DFT results

compound	symmetry	system	theory	remark	result
yttrium manganese silicide YMn2Si2	I4/mmm, no. 139	(100) surface plane, slab thickness = 7.7 Å	HSE12	doubtful	WF 4.18 eV
La6C2N	C2/m	(010) surface, 5.5 Å film	r2SCAN	-	WF 2.60 eV
AsNbO4	P-1, no. 2	neutral Nb self-interstitial (Nb_i), 36-atom simulation cell	r2SCAN+D3(BJ)	-	greatest distance moved by any host atom 1.286 Å
titanium vanadium oxide Ti2VO4	Fdd2, no. 43	-	PBEsol	-	electronic DOS in a window of about ±0.4 eV centered on the Fermi energy 0.526 states/eV per atom; spin polarization near the Fermi level -17.13 %; largest on-site spin moment 1.056 μB
kotulskite (PdTe)	-	(10-10) surface plane, slab thickness = 3.6 Å	HSE03	doubtful: it includes the strain energy of another functional's geometry	surface formation energy 0.27 J m⁻²
AgCd2InS4	Cm	Br substituting for S (next to 1 Ag, 1 Cd and 2 In), 1 in 16	PET-MAD-S 1.6 (machine-learned potential)	-	ΔE_sub 0.33 eV
Y3Pt2Ga4 intermetallic	C2/m, no. 12	(110) surface plane, slab thickness = 7.9 Å	mTASK	-	WF 3.26 eV
Cd7HgS2Se6	P3m1, no. 156	neutral antisite Hg on the S sublattice (Hg_S) (next to 3 Cd and 1 Hg), 32-atom cell, μi = μi(pure element)	SevenNet-0+D3(BJ) (machine-learned potential)	-	formation enthalpy 1.98 eV
TiTa5Pt2 intermetallic	P-4m2, no. 115	neutral missing Pt atom (V_Pt), 32-atom cell, μi = μi(pure element)	r2SCAN	-	formation enthalpy 5.73 eV
BaYPt2P2	P-3m1	(11-20) surface, 8.2 Å film	v2-sregTM	doubtful	electronic DOS in a window of about ±0.2 eV centered on the Fermi energy 0.700 states/eV per atom
YTiIr2Al	I-4m2	(100) surface, 8.0 Å film	optB86b-vdW	-	electronic DOS in a window of about ±0.2 eV centered on the Fermi energy 0.854 states/eV per atom
titanium tantalum boride Ti2TaB6	P-31m, no. 162	neutral antisite Ta on the Ti sublattice (Ta_Ti), 54-atom simulation cell	PBEsol	-	electronic DOS in a window of about ±0.4 eV centered on the Fermi energy 0.220 states/eV per atom
ScAsTe	Pnma, no. 62	(010) surface plane, slab thickness = 7.8 Å	r2SCAN	-	mean nearest-neighbour distance 2.654 Å; slab thickness d between the centres of the outermost atoms 6.491 Å; minimum atomic pair distance r_min 2.441 Å
magnesium silver indium selenide Mg2AgInSe4	Cm, no. 8	(010) surface plane, slab thickness = 4.3 Å	PET-OMAD-S (machine-learned potential)	-	surface formation energy 0.34 J m⁻²
cobalt nickel indium antimonide CoNi2InSb	P-6m2, no. 187	(11-20) surface plane, slab thickness = 8.2 Å	HSE06	-	calculated VBM–CBM gap 0.00 eV
Be2Nb3 intermetallic	P4/mbm, no. 127	Mn incorporated on the Nb sublattice (Mn_Nb) (12-fold site), sublattice concentration 1/18	HSE12	-	electronic DOS in a window of about ±0.4 eV centered on the Fermi energy 0.580 states/eV per atom
MgHf2Ir3 intermetallic	P4/mmm, no. 123	(101) surface plane, slab thickness = 6.0 Å	HSE06	-	WF 3.71 eV
UNi4In	F-43m	Cd substituting for In, 1 in 4	PBEsol	-	ΔE_sub 0.13 eV
Fe3Ni4Ga intermetallic	Fmmm, no. 69	-	PBEsol	-	total magnetic moment per atom 1.17 μB per atom
scandium copper silicide Sc3Cu4Si2	P-62m, no. 189	(10-10) surface plane, slab thickness = 5.5 Å	r2SCAN	-	electronic DOS in a window of about ±0.2 eV centered on the Fermi energy 0.707 states/eV per atom
InAlSe2	I4/mcm	-	r2SCAN	-	lattice parameter along the a axis 8.254 Å; lattice parameter c 6.039 Å; crystallographic density Dx 4.839 g cm⁻³; mean nearest-neighbour distance 2.548 Å; minimum atomic pair distance r_min 2.391 Å
Cd2STe	Pmn21	(100) surface, 10.9 Å film	r2SCAN	-	IP 5.83 eV
Ta2RuPt intermetallic	I4/mmm, no. 139	(100) surface plane, slab thickness = 6.1 Å	r2SCAN	-	electronic DOS in a window of about ±0.2 eV centered on the Fermi energy 0.991 states/eV per atom
hafnium palladium germanide HfPdGe	P31m, no. 157	Bi incorporated on the Ge sublattice (Bi_Ge) (next to 6 Hf and 3 Pd), sublattice concentration 1/9	PBEsol	-	ΔE_sub 2.06 eV